Computed values

According to DFT (r2SCAN), cubic Ga27As26S in F-43m has a magnetic moment per atom of 0.0 Bohr magnetons per atom. At the r2SCAN+rVV10 level, the rhombohedral CuBa2O2Cl(10-14) surface in R-3m shows an E_vac − E_VBM of 3.5 eV. At the r2SCAN+rVV10 level, the rhombohedral CuSr2O2I(10-14) surface in R-3m shows a surface energy σ of 0.5 J/m^2. According to DFT (r2SCAN), the (112) surface of Sc2Au in Pnma has a vacuum work function of 3.6 eV. At the r2SCAN+rVV10 level, orthorhombic ScOs3B4 (scandium osmium boride) in Cmcm shows a crystallographic density D_x of 12.89 g/cm³, an energy above the lowest-energy combination of other phases of 34 meV atom⁻¹, an E_coh of 7.40 eV per atom and a density of states at the Fermi energy of 0.19 per eV per atom. According to r2SCAN+rVV10, orthorhombic CeRhSi2 (cerium rhodium silicide) in Cmcm has an E_form of -1.0 eV per atom. At the DFT (r2SCAN) level, cubic Zn16SeS15 in I-43m shows an E_form of -1.0 eV per atom. According to DFT (r2SCAN), beta-gallia has an E_form of -2.1 eV per atom. In experiments on it, the formation enthalpy is -259.9 kcal/mol, or -2.254 eV/atom (298 K).